Simulation summary

Formula & Symmetry & Theory & Remark & Energy of mixing from MgGaAsO and MgAlAsO in the Pca21 structure [meV/atom] \\
\hline
Mg2AlGaAs2O2 & Pc & r2SCAN+D3(BJ) & doubtful: it includes the strain energy of another functional's geometry & 0.675 \\